Simulation summary

[r²SCAN] Si, antimony at a substitutional site adjacent to boron at a substitutional site (Sb_{Si}–B_{Si}), charge 0, C3v symmetry, atom: the defect's B, with 3 Si and 1 Sb as neighbours: highest local vibrational mode (LVM) frequency with only this atom allowed to move = 584 1/cm, single-atom vibrational frequency along the axis of intermediate stiffness with all other atoms frozen = 584 1/cm, single-atom vibrational frequency in the softest direction with all other atoms frozen = 502 1/cm
[HSE06 at r2SCAN's lattice] 4H-SiC (P6_3mc), silicon self-interstitial (Si_{i}), 4H polytype, charge +4, C3v symmetry, atom: the defect's Si, with 4 C and 6 Si as neighbours: highest local vibrational mode (LVM) frequency with only this atom allowed to move = 566 1/cm
[r²SCAN] monoclinic HfO2 (P21/c), N on O's site next to N on O's site, charge +1, at a 3-fold site of O, C1 symmetry, atom: the other of the defect's two N, with 1 N and 2 Hf as neighbours: highest local vibrational mode (LVM) frequency with only this atom allowed to move = 842 1/cm, single-atom vibrational frequency along the axis of intermediate stiffness with all other atoms frozen = 579 1/cm, single-atom vibrational frequency in the softest direction with all other atoms frozen = 346 1/cm
[r²SCAN] α-quartz SiO2 (P3221), C on O's site next to Zr on Si's site, charge +2, C1 symmetry, atom: the defect's C, with 1 O, 1 Si and 1 Zr as neighbours: highest local vibrational mode (LVM) frequency with only this atom allowed to move = 1254 1/cm, single-atom vibrational frequency along the axis of intermediate stiffness with all other atoms frozen = 601 1/cm, single-atom vibrational frequency in the softest direction with all other atoms frozen = 441 1/cm
[r²SCAN] beta-Si3N4, missing nitrogen atom adjacent to an oxygen dopant on a nitrogen site (v_{N}–O_{N}), charge -1, Cs symmetry, atom: the defect's O, with 2 Si as neighbours: highest local vibrational mode (LVM) frequency with only this atom allowed to move = 860 1/cm, single-atom vibrational frequency along the axis of intermediate stiffness with all other atoms frozen = 511 1/cm, single-atom vibrational frequency in the softest direction with all other atoms frozen = 360 1/cm